Calculated properties

According to r2SCAN meta-GGA, Zr2V2Co15 in No. 166 has a site-projected magnetic moment of Zr of -0.39 μB and a site-projected magnetic moment of V of -0.46 μB. According to r2SCAN+U, MgVAs2O7 in No. 14 has a site-projected magnetic moment of V of 0.72 μB. According to r2SCAN meta-GGA, Li3Cr2US6 in No. 12 has a site-projected magnetic moment of Cr of 3.07 μB and a site-projected magnetic moment of U of 2.16 μB. At the r2SCAN meta-GGA level, Sc2Mn2Fe15 in No. 166 shows a site-projected magnetic moment of Sc of -0.57 μB and a site-projected magnetic moment of Mn of 3.57 μB. At the r2SCAN+U level, Pu2ClF6 in No. 71 shows a site-projected magnetic moment of Pu of 4.03 μB and a site-projected magnetic moment of Cl of -0.04 μB. According to r2SCAN+rVV10, PuO2(SeO3) in No. 11 has a site-projected magnetic moment of Pu of 1.63 μB. According to r2SCAN meta-GGA, ScRuZn in No. 74 has a site-projected magnetic moment of Sc of -0.03 μB and a site-projected magnetic moment of Ru of 0.46 μB. According to r2SCAN+U, FrNiFeF6 in No. 74 has a site-projected magnetic moment of Ni of -1.73 μB and a site-projected magnetic moment of Fe of 4.07 μB. At the r2SCAN meta-GGA level, Sr2CeNpN4 in P2/m shows a site-projected magnetic moment of Ce of 0.10 μB and a site-projected magnetic moment of Np of 2.65 μB. At the r2SCAN+U+rVV10 level, Na2PbMnBr8 in No. 10 shows a site-projected magnetic moment of Pb of -0.10 μB and a site-projected magnetic moment of Mn of 4.01 μB. At the r2SCAN+rVV10 level, K3PbNp3S8 in R-3m shows a site-projected magnetic moment of Np of 3.20 μB. At the r2SCAN+U level, K2Fe(HPO4)(H2PO4)F2 in No. 4 shows a site-projected magnetic moment of Fe of 4.07 μB. According to r2SCAN meta-GGA, Sc4Co2Ga5 in P2/m has a site-projected magnetic moment of Co of 1.21 μB. According to r2SCAN meta-GGA, LaCrFeP2 in No. 119 has a site-projected magnetic moment of Cr of 1.88 μB, a site-projected magnetic moment of Fe of 1.73 μB and a site-projected magnetic moment of P of -0.07 μB. At the r2SCAN+U level, Ag2CrF6 in No. 2 shows a site-projected magnetic moment of Ag of -0.09 μB and a site-projected magnetic moment of Cr of 1.84 μB. At the r2SCAN+U level, CaLa2VO6 in No. 14 shows a site-projected magnetic moment of V of 0.79 μB.